Simulation summary

We ran PBE on LaPt5 in P6/mmm, no. 191 and found that its density of states within about 0.2 eV of the Fermi energy is 0.754 states/eV per atom.

When TaSi3C2Ge2 in P3m1, no. 156 is calculated with PBE, the density of states within about 0.2 eV of the Fermi energy is 0.369 states/eV per atom.

When MoNiSi2 in P4/mmm is calculated with PBEsol, the density of states within about 0.2 eV of the Fermi energy is 0.374 states/eV per atom and the ⟨vF⟩ is 5.079 10⁵ m/s.

When PtNi3Si4 in R3 is calculated with r2SCAN, the density of states within about 0.2 eV of the Fermi energy is 0.357 states/eV per atom.

We ran LDA on TaMo2 in P-3m1, no. 164 and found that its density of states within about 0.2 eV of the Fermi energy is 0.529 states/eV per atom and its ⟨vF⟩ is 7.121 10⁵ m/s.

When Sr2AlFeO6 in P4/mmm is calculated with r2SCAN, the density of states within about 0.2 eV of the Fermi energy is 0.239 states/eV per atom, the electron spin polarization in an energy window around EF is -22.32 % and the maximum local spin moment is 2.618 μB.

We ran PBEsol on VCr3Si4 in R3, no. 146 (+1.6% biaxial strain in the (0001) plane) and found that its density of states within about 0.2 eV of the Fermi energy is 0.929 states/eV per atom, its strain energy per atom is 7.624 meV per atom and its half-trace of the in-plane stress tensor (compression negative) is 6.070 GPa.

Experimentally, Ni (Fm-3m) has a shear modulus of 75 GPa (fcc), a Young's modulus of 214 GPa (cold drawn) and a C11 of 250 GPa (rounded values). We ran AM05 on face-centered cubic nickel and found that its density of states within about 0.2 eV of the Fermi energy is 1.690 states/eV per atom, its ⟨vF⟩ is 2.812 10⁵ m/s, its electron spin polarization in an energy window around EF is -79.57 %, its GH is 108.2 GPa, its E_Hill is 279.9 GPa and its elastic modulus C11 is 315.6 GPa.

When Sn7C in P-43m, no. 215 (-4.5% biaxial strain in the (001) plane) is calculated with PBE, the density of states within about 0.2 eV of the Fermi energy is 0.355 states/eV per atom, the strain energy per atom is 18.69 meV per atom and the half-trace of the in-plane stress tensor (compression negative) is -2.243 GPa.

We ran PBE on sodium iron arsenide (NaFeAs) in P4/nmm, no. 129 (-1% uniaxial strain along [001]) (remark: doubtful) and found that its density of states within about 0.2 eV of the Fermi energy is 0.500 states/eV per atom, its strain energy per atom is 0.300 meV per atom and its uniaxial stress σ (positive in tension) is -0.451 GPa.

We ran PBE on Ag5CuSn2 in Pm, no. 6 (+1% uniaxial strain along [100]) and found that its density of states within about 0.2 eV of the Fermi energy is 0.270 states/eV per atom.

We ran PBEsol on Rh3Si2 in P-3m1, no. 164 (+1.5% biaxial strain in the (10-10) plane) and found that its density of states within about 0.2 eV of the Fermi energy is 0.254 states/eV per atom, its strain energy per atom is 5.797 meV per atom and its half-trace of the in-plane stress tensor (compression negative) is 4.587 GPa.

When cubic FeZrF6 (on the lattice of MnZrF6) is calculated with MS2, the density of states within about 0.2 eV of the Fermi energy is 0.841 states/eV per atom, the electron spin polarization in an energy window around EF is -100 % and the maximum local spin moment is 3.643 μB.

We ran PBE on WPt3 in I4/mmm (-1.5% biaxial strain in the (001) plane) and found that its density of states within about 0.2 eV of the Fermi energy is 0.646 states/eV per atom, its ⟨vF⟩ is 4.664 10⁵ m/s, its strain energy per atom is 7.901 meV per atom and its half-trace of the in-plane stress tensor (compression negative) is -5.887 GPa.

We ran PBE on L12 ScPd3 in Pm-3m, no. 221 and found that its density of states within about 0.2 eV of the Fermi energy is 0.640 states/eV per atom, its ⟨vF⟩ is 3.740 10⁵ m/s, its GH is 61.54 GPa, its E_Hill is 161.7 GPa, its elastic modulus C11 is 197.4 GPa and its elastic modulus C12 is 118.7 GPa.

We ran PBE on TaNbAsP in Pmm2, no. 25 (-1.5% biaxial strain in the (001) plane) (remark: doubtful) and found that its density of states within about 0.2 eV of the Fermi energy is 0.127 states/eV per atom.

When NbCoCu in Imma, no. 74 is calculated with r2SCAN+rVV10 (remark: doubtful: the cells may be in different spin or electronic states, so their differences needn't come from the stated change), the density of states within about 0.2 eV of the Fermi energy is 0.930 states/eV per atom.

We ran PBEsol on ZrNb2CN2 in P3m1, no. 156 and found that its density of states within about 0.2 eV of the Fermi energy is 0.426 states/eV per atom.

When ordered PbGe0.5Si2.5 in Cmm2, no. 35 is calculated with PBE (remark: doubtful), the density of states within about 0.2 eV of the Fermi energy is 0.069 states/eV per atom.

When LuHg in Pm-3m, no. 221 (on the lattice of LaHg) is calculated with RPBE, the density of states within about 0.2 eV of the Fermi energy is 0.753 states/eV per atom and the ⟨vF⟩ is 5.569 10⁵ m/s.

We ran r2SCAN on Y3Hf3CoHg2 in Amm2, no. 38 and found that its density of states within about 0.2 eV of the Fermi energy is 1.155 states/eV per atom.

When a sheet of VTe2 is calculated with PW91 (remark: doubtful), the density of states within about 0.2 eV of the Fermi energy is 0.551 states/eV per atom and the maximum local spin moment is 1.101 μB.

We ran SCAN on Hf2MoN3 in Immm, no. 71 (at 12 GPa) and found that its density of states within about 0.2 eV of the Fermi energy is 0.332 states/eV per atom.

When Cs2AuF4 in I4/mmm (-1.2% biaxial strain in the (001) plane) is calculated with LDA, the density of states within about 0.2 eV of the Fermi energy is 0.382 states/eV per atom.